DFT results

Task: estimate the DFT-PBEsol result for hexagonal AgIn3Pt2Y3 in P-62m, #189.
Answer: mean density of states in a window of roughly ±0.2 eV centred on EF 0.515 states/eV per atom

Q: What does DFT (LDA) give for hexagonal MoP4Ta2W in P-6m2, #187?
A: The mean density of states in a window of roughly ±0.2 eV centred on EF is 0.459 states/eV per atom.

Q: What does DFT-r2SCAN give for trigonal CoCuIn3 in P3m1, #156?
A: The mean density of states in a window of roughly ±0.2 eV centred on EF is 0.361 states/eV per atom.

Task: estimate the DFT-PBEsol result for the (11-20) surface plane of hexagonal Mg2NiSi in P6_3/mmc, #194 (10.2 Å thick film) (remark: doubtful).
Answer: mean density of states in a window of roughly ±0.2 eV centred on EF 0.276 states/eV per atom

Q: What does DFT-PBEsol give for the (001) surface plane of B19 MoRh (19.1 Å thick film)?
A: The mean density of states in a window of roughly ±0.2 eV centred on EF is 0.842 states/eV per atom.

Task: estimate the optB88-vdW result for the (100) surface plane of tetragonal CuTaTi in P4/nmm, #129 (9.5 Å thick film).
Answer: mean density of states in a window of roughly ±0.2 eV centred on EF 1.036 states/eV per atom

Task: estimate the DFT-PBEsol result for a (010)-cut slab of CoNi3Pt3 (thickness: approx. 7 Å, indexing: ordered cell, substitution: Pd for outermost Pt).
Answer: mean density of states in a window of roughly ±0.2 eV centred on EF 1.405 states/eV per atom, spin polarization near EF -61.01 % and maximum spin magnetic moment on a single atom 1.982 μB

Q: What does optB88-vdW give for the (0001) surface plane of rhombohedral Al4Ir2Mn in R-3m, #166 (13.4 Å thick film)?
A: The mean density of states in a window of roughly ±0.2 eV centred on EF is 0.477 states/eV per atom, the spin polarization near EF is -43.33 % and the maximum spin magnetic moment on a single atom is 2.976 μB.

Task: estimate the r2SCAN+D3(BJ)-ATM result for the (100) surface plane of tetragonal PtRh3 in I4/mmm, #139 (3.8 Å thick film).
Answer: mean density of states in a window of roughly ±0.2 eV centred on EF 2.042 states/eV per atom

Q: What does DFT-r2SCAN give for rhombohedral Ag2Cu4Pt in R3m, #160?
A: The mean density of states in a window of roughly ±0.2 eV centred on EF is 0.308 states/eV per atom.

Q: What does HISS+SOC give for orthorhombic ordered Hf0.5Ti0.5C in Pmmn, #59?
A: The mean density of states in a window of roughly ±0.2 eV centred on EF is 0.085 states/eV per atom.

Q: What does DFT (LDA) give for CuAu2Te4 in C2/m?
A: The mean density of states in a window of roughly ±0.2 eV centred on EF is 0.463 states/eV per atom.

Q: What does DFT-PBEsol give for the (110) surface plane of tetragonal Cu5Pd4 in I4/mmm, #139 (22.6 Å thick film)?
A: The mean density of states in a window of roughly ±0.2 eV centred on EF is 0.582 states/eV per atom.

Task: estimate the r2SCAN+SOC result for the (10-10) surface plane of hexagonal BaCa3Pd in P6_3/mmc, #194 (7.0 Å thick film) (remark: doubtful).
Answer: mean density of states in a window of roughly ±0.2 eV centred on EF 0.794 states/eV per atom

Q: What does optB88-vdW give for the (110) surface plane of tetragonal AlCu2Ta in P4/mmm, #123 (10.1 Å thick film)?
A: The mean density of states in a window of roughly ±0.2 eV centred on EF is 0.611 states/eV per atom.

Q: What does optPBE-vdW give for orthorhombic BaNiO5Yb2 in Immm, #71 (remark: 4f moments left out)?
A: The mean density of states in a window of roughly ±0.2 eV centred on EF is 0.326 states/eV per atom, the spin polarization near EF is -56.22 % and the maximum spin magnetic moment on a single atom is 1.096 μB.